Formula & Space group & System & Theory & Remark & Result \\
\hline
gas-phase dissociative ionization e⁻ + Hf(NMe2)(OH)2 → Hf(OH)2 + NMe2⁺ (rearranged) + 2 e⁻ & - & - & r2SCAN-D4//ωB97X-D3(BJ) & not checked against measurements & thermochemical onset at 0 K 10.11 eV \\
a-ZrO2 & - & reaction Zr-O + H2S → Zr-SH + H-O of one molecule with one Zr-O bond, one bond chosen for product stability, 1.96 Å long, coordination 6 O at the attacked Zr and 2 Zr at the leaving O, angle at that O 146° & rev-vdW-DF2 on r2SCAN+rVV10 geometries & the same calculation in r2SCAN+rVV10 missed its lab check on reaction energies; a learned potential made the glass; other bonds change too; the search is unsure in glasses with a metal & ΔE_r with respect to the isolated gas molecule and the empty glass host (exothermic if < 0) 0.37 eV \\
a-Ga-Zn-O (cation ratio Ga:Zn = 1:2) & - & Ga atom (neighbours O at 1.83, 1.89 and 1.93 Å; nearest metal Zn at 2.74 Å; 2.14 Å from the defect) with the most spin in its sphere at an O vacancy holding one H (charge 0; as H on metal; the missing O was bonded to 2 Ga and 1 Zn; nearest metals Zn at 1.7 Å, Ga at 2.1 Å, Ga at 2.1 Å, Ga at 3.4 Å and Zn at 3.4 Å) & r²SCAN & not checked against measurements; a learned potential made the glass; it may ionize in a larger cell; this method's Ga and In couplings were 30 to 70% too small in two measured radicals; the isotropic part lacks core polarization; this form is never the stable one in HSE06 & isotropic hyperfine coupling a_iso of gallium-69 3187 MHz; smallest-magnitude principal value of the ⁶⁹Ga hyperfine tensor 3116 MHz; intermediate-magnitude principal component of the gallium-69 hyperfine interaction 3118 MHz; principal ⁶⁹Ga HFCC (largest in magnitude) 3327 MHz \\
hydroxylated α-Al2O3(0001), with 15.3 bridging OH per nm² & - & reaction O-H* + SiMe4 → O-SiMe3* + CH4 (first ligand exchange), 1.37 nm² cell & RPBE//r2SCAN+rVV10 & r2SCAN+rVV10 missed its lab check on barriers & activation energy, taken as the largest minimum-to-saddle rise 3.14 eV; saddle-point energy relative to the reactant asymptote 3.36 eV; ΔE‡_rev, largest minimum-to-saddle increase 2.00 eV; overall energy barrier including desorption (largest rise from any state to a subsequent one) 3.36 eV \\
4H-SiC & P63mc & C on Si's site next to Ti on Si's site, 4H polytype, charge -1, spin 1/2, on the quasi-cubic site of Si and the quasi-cubic site of Si, about C1 symmetry, nucleus: C with 3 Si at 1.84 to 1.85 Å and 1 Ti at 2.10 Å, 2.1 Å from the atom with the most spin & HSE06 & - & A(¹³C) principal value (smallest in magnitude) -9.58 MHz; ¹³C hyperfine principal value A_2 (intermediate in magnitude) -11.4 MHz; ¹³C hyperfine principal value A_zz (largest in magnitude) -12.4 MHz; core contribution to A_iso(¹³C) 1.42 MHz \\
GaAlAs2:Se (P-4m2, [Se] = 3.4×10²⁰ cm⁻³, 1.56% of As sites) & - & ordered alloy supercell, periodic charge-neutral doping, pristine r2SCAN lattice constants, SOC not included & LAK on r2SCAN geometries & the same calculation in HSE06 missed its lab check & calculated change in E_g with doping (host-like valence edge to host-like conduction edge) -0.016 eV \\
gaseous CHF2CHF2 & - & name: 1,1,2,2-tetrafluoroethane & G0W0@ωB97X-D3(BJ)//ωB97X-D3(BJ) & - & ionisation energy of occupied level 7, counted from the highest, degenerate levels grouped 17.0 eV; ionisation energy of occupied level 8, counted from the highest, degenerate levels grouped 19.1 eV; ionisation energy of occupied level 9, counted from the highest, degenerate levels grouped 19.1 eV \\
gaseous P(OH)(OiPr) & - & name: hydroxo(isopropoxo)phosphorus & ωB97M-V//ωB97X-D3(BJ) & not checked against measurements & IP_ad 6.37 eV \\
amorphous multicomponent oxide with In, Ga and Zn cations in a mole ratio of 1:3:6 & - & Zn atom (bonded to 4 O; 3.90 Å from the defect) at an O vacancy with one H 2.9 Å away (charge -1; as H on metal; the missing O was bonded to 1 Ga and 3 Zn; the metals nearest to the vacant site are Zn at 1.7 Å, Ga at 1.7 Å, Zn at 1.7 Å, Zn at 2.6 Å and Zn at 2.9 Å) & HSE06 on r2SCAN geometries & such values missed their lab check; a learned potential made the glass; metals trap two of the electrons, and in HSE06 such forms are almost never as stable as charge +1; the sign means little, as η is near 1 & C_Q (e²qQ/h) of ⁶⁷Zn 18.1 MHz \\
amorphous multicomponent oxide with In, Ga and Zn cations in a mole ratio of 1:3:2 & - & O atom (of those within 4 Å) whose 1s level changes most at an O vacancy (charge +2) & LAK with a full core hole on r2SCAN geometries & such values missed their lab check; a learned potential made the glass; some sites include a lasting rearrangement of the glass & O K-edge XAS center-of-mass shift vs. the same atom with no defect (avg. of 33 sites) -0.13 eV; defect-induced shift of the O K-edge XAS centroid for the same atom (lowest of 33 sites) -0.67 eV; maximum signed shift among 33 sites of the O K-edge NEXAFS centroid from that of the same atom in the defect-free cell 0.43 eV; standard deviation (1σ) of the O K-edge absorption centroid shift over 33 sites 0.25 eV \\
Si2N2O & Cmc2_1, #36 & migration of the C interstitial, path: the lowest for long-range travel, charge 0 & HSE06 & a doubtful electronic state; not checked against measurements & migration barrier 3.61 eV \\
RuCp2 adsorbed on zinc-blende ZnS(110), with one H2S for each top Zn, a third of them split into SH and H & - & molecular adsorption, coverage 0.82 nm⁻² & rev-vdW-DF2//r2SCAN+rVV10 & not checked against measurements; the surface is metastable, as it has a lower form & ΔE_ads (negative means binding) -0.64 eV \\